Computed values

r²SCAN on PBEsol geometries predicts that antisite mixing between the sublattices of TiAl₂ (Cmmm) (Bragg–Williams order parameter 0.74, with 1 for perfect order and 0 for complete disorder, initialized ferromagnetically) (remark: this functional tends to overestimate metals' moments; relaxed without spin) has a mean absolute value of the on-site magnetic moments mi of 0.02 μ_B and a maximum absolute atomic magnetic moment of 0.83 μ_B.
PBEsol predicts that Co₆₅Ta₃₅ in amorphous form (quenched from the melt, started from a ferromagnetic spin configuration) (remark: from only two cells; a learned potential made the glass) has a mean absolute magnetic moment per atom of 0.10 μ_B and a largest local magnetic moment magnitude of 0.95 μ_B.
r²SCAN on PBEsol geometries predicts that a random distribution of interstitial carbon in cobalt monosilicide (CoSi) (P2₁3) (c = 12.0/100 per lattice site, FM starting guess) (remark: the interstitials may not be on their most stable site; the lattice partly rebuilt itself on relaxing; a cell changed shape, which a film might not allow; not fully relaxed; this functional tends to overestimate metals' moments) has a mean absolute value of the on-site magnetic moments mi of 0.06 μ_B and a maximum absolute atomic magnetic moment of 0.90 μ_B.
r²SCAN on PBEsol geometries predicts that antisite mixing between the sublattices of titanium monosilicide (TiSi) (Pnma) (Bragg–Williams order parameter 0.75, with 1 for perfect order and 0 for complete disorder, initialized ferromagnetically) (remark: the lattice partly rebuilt itself on relaxing; a cell changed shape, which a film might not allow; this functional tends to overestimate metals' moments; relaxed without spin) has a mean absolute value of the on-site magnetic moments mi of 0.03 μ_B and a maximum absolute atomic magnetic moment of 0.78 μ_B.